Simulation summary

Calculations on monoclinic yttrium platinum germanide (YPt2Ge3) (C2/m, monoclinic) with r2SCAN meta-GGA yield a resistivity–mean free path product along the worst axis of 51.8 ×10⁻¹⁶ Ω m².

With r2SCAN meta-GGA, we obtain for monoclinic Mg-Ir-Cu compound MgIr2Cu (C2/m, monoclinic) a resistivity–mean free path product along the worst axis of 18.1 ×10⁻¹⁶ Ω m².